First-principles data

We ran r²SCAN+rVV10 on h-BN (#194) (under uniaxial strain of +3.6% in the [1-100] direction, other dimensions fixed) and found that its average nearest-neighbor distance is 1.462 Å, its minimum first-shell distance around B is 1.462 Å and its longest B–neighbour distance in the first coordination sphere is 1.489 Å.